* Ru(0001)-p(2×2)-O (θ = 1/4, hcp sites), surface Ru atom (bonded to O and 9 Ru, and to S of the adsorbate; 1.1 Å below the adsorbate-free surface's top heavy atom; one of 3 alike) beside reacted COS (split into CO (on Ru) and S (on Ru)), coverage 0.99 per nm²: r2SCAN ΔSCF on r2SCAN+rVV10 geometries (remark: its lab check passed, but had no case like this; other products may be lower) Ru 3d5/2 binding energy (referenced to the Fermi level, calibrated to one measured line) 280.21 eV, ruthenium 3d5/2 core-electron binding energy shift (ΔCEBE) from the same level in the substrate 0.21 eV, initial-state part of BE(Ru 3d5/2) − BE(substrate Ru 3d5/2) 0.22 eV, Ru 3d5/2 core-level shift from the substrate line (final-state part only) -0.01 eV